Calculated properties

K3Ce2HgS6 (No. 12) by r2SCAN+rVV10 => partial DOS of Ce 5d states at EF per eV and Ce atom 0.005, partial DOS of Ce 4f states at EF per eV and Ce atom 5.34, partial DOS of Hg 5d states at EF per eV and Hg atom 0.001, partial DOS of S 3p states at EF per eV and S atom 0.005